{"compound": "hydrogenated amorphous silicon (a-Si:H) containing 10% hydrogen (H12Si108 supercell)", "system": "one Xe atom, at one cell's bottleneck, in a ring of 11 Si atoms, centred 2.19 Å from the nearest atom of the undisturbed glass, closest contact Xe to Si 2.90 Å", "method": "transition-state theory on r²SCAN+rVV10", "remark": "not checked against measurements; a learned potential made the glass; bonds of the glass change; a lower path may be missing; uncertain by an order of magnitude or more; a real film may be far more permeable", "log10 of the permeability in mol/(m s Pa) (that cell's, dilute gas, 25 °C)": -119.9, "log10 of the permeability in mol/(m s Pa) (that cell's, dilute gas, 200 °C)": -81.0, "log10 of the permeability in mol/(m s Pa) (that cell's, dilute gas, 400 °C)": -61.3}